rev-vdW-DF2 predicts that the band of the symmetric C-H stretch of CH3 bonded to N (4 modes per cell) at the reacting site after the step Hf-O-H* + SiH(NMe2)3 → Hf-O-SiH(NMe2)2* + HNMe2 (earlier: HfCl4 binds at O-H and loses Cl as HCl, then H2O replaces the grafted group's Cl with OH, releasing HCl (three times)) on α-cristobalite SiO2(101) with 4.9 single silanols per nm² (1.6 nm² cell) (remark: such values missed their lab check in r2SCAN+rVV10; the product may have lower forms) has a harmonic wavenumber (intensity-weighted mean) of 2892 cm-1.